First-principles data

According to LAK, C7SiSn8 (space group P3m1, #156) (P = 2 GPa) has an average DOS within approximately ±0.4 eV of the Fermi level of 0.236 states/eV per atom. At the r2SCAN level, Ni3Pu (space group Pm-3m, #221) (remark: doubtful) shows a total magnetic moment per atom of 1.1 μ_B/atom. At the PET-OMAD-S (machine-learned potential) level, CdMg4S3Te2 (space group Imm2) shows a volume per atom of 27 A^3/atom. According to PET-OMAD-S (machine-learned potential), HgS4Zn3 (space group Amm2, #38) (atomic ordering with Ima2 symmetry) has an energy relative to the P-43m ordering of 7.622 meV per atom. According to WC, BiNiO3 (space group Imma, #74) (remark: doubtful: it includes the strain energy of another functional's geometry) has an E − E(R-3c) of -1.34 meV per atom. At the PBEsol level, HfPd12TiV2 (space group I4/mmm, #139) shows a total magnetic moment per atom of 0.2 μ_B/atom. At the GLLB-SC level, a sheet of Ge2SeTe (+3% uniaxial strain along a shortest lattice vector, other dimensions held) shows an electron effective mass m* of 0.12 mₑ. According to PET-OMat-S (machine-learned potential), LaAgSb (space group P63/mmc) has a softest optical mode frequency at q = 0 (negative if unstable) of 38.72 cm^-1. According to r²SCAN+D3(BJ), C2H5N11O2 (space group P-1, #2) (P = 4.5 GPa) (remark: doubtful) has an electron effective mass m* of 6.32 mₑ. According to PET-OMat-S (machine-learned potential), LuNbSe4 (space group C2/c, #15) has a volume per atom of 24 A^3/atom. At the HSE06 level, Li4UO5 (space group I4/m) (+2.25% biaxial strain in the (001) plane) (remark: without LO-TO splitting) shows an ω_max(Γ) of 744 cm^-1. According to r2SCAN, C2GaW3 (space group P6_3/mmc, #194) (P = 4 GPa) has a relative change in volume ΔV/V0 of -1.466 %.